Calculated properties

C49 HfSi2 (Cmcm) by r2SCAN+rVV10 -> formation energy per atom -0.6 eV atom⁻¹